First-principles data

r2SCAN meta-GGA gives Lu2Ni2Sn intermetallic [Cmmm] a formation enthalpy of -0.60 eV/atom. DFT (PBE) predicts that CsKSn2O3 [R-3m] has a formation enthalpy of -1.39 eV/atom. As measured, LiCrS2 (ordered NiAs type, P-3m1) has a density of 3.26 g/cm³ (X-ray density, X-ray diffraction). r2SCAN+rVV10 predicts that LiCrS2 (lithium chromium sulfide) [Pnnm] has a ρ of 3.45 g/cc and a cohesive energy (E_coh) of 4.09 eV/atom. r2SCAN+rVV10 gives SrThZn4Ge4 (strontium thorium zinc germanide) [P4/mmm] a bulk modulus K of 66 GPa. r2SCAN+rVV10 gives Hf2BF2 [P-3m1] a volume of 13.0 Å³/atom. r2SCAN meta-GGA gives InAlSe3 (indium aluminum selenide) [Cc] a ρ of 4.59 g/cc, a formation energy with respect to competing phases of 16 meV atom⁻¹ and a cohesive energy (E_coh) of 3.56 eV/atom. HSE06 hybrid DFT gives Ca3AlP3 (calcium aluminum phosphide) [Pnma] a theoretical smallest valence-to-conduction band separation at the same k-point of 1.53 eV. Experimentally, PbSbO2Cl (Cmcm) has a density of 7.06 g/cm³ (nadorite, single crystal, calculated from X-ray cell). HSE06+D3 gives PbSbO2Cl [Cmcm] a theoretical smallest valence-to-conduction band separation at the same k-point of 2.75 eV, a ρ of 7.29 g/cc and a formation energy with respect to competing phases of -71 meV atom⁻¹. r2SCAN meta-GGA predicts that MgTi2Ag2 intermetallic [I4/mmm] has a formation enthalpy of -0.09 eV/atom. r2SCAN meta-GGA predicts that CrFeCoGe [I-4m2] has a ρ of 8.43 g/cc, a formation energy with respect to competing phases of 166 meV atom⁻¹, a cohesive energy (E_coh) of 4.14 eV/atom and a density of states at the Fermi level of 0.39 per eV per atom. vdW-DF3-opt2 gives holmium tritelluride [Cmcm] a ρ of 7.73 g/cc, a formation energy with respect to competing phases of -20 meV atom⁻¹ and a density of states at the Fermi level of 0.24 per eV per atom. r2SCAN meta-GGA gives PmAg4Zn2 [I4/mmm] a ρ of 9.09 g/cc, a formation energy with respect to competing phases of 28 meV atom⁻¹ and a density of states at the Fermi level of 0.51 per eV per atom.